First-principles data

We ran r2SCAN+rVV10 on C2H3KN8O2 (space group P-1, No. 2) and found that its averaged K self-IFC is 42 N/m, its averaged C self-IFC is 882 N/m, its averaged O self-IFC is 369 N/m, its averaged N self-IFC is 691 N/m and its averaged H self-IFC is 248 N/m. We ran DFT-r2SCAN on BiTiNbO6 (space group P1) (at 300 K) and found that its 50% thermal conductivity accumulation frequency at 100 nm grain size is 51 cm-1 and its 90% thermal conductivity accumulation frequency at 100 nm grain size is 322 cm-1.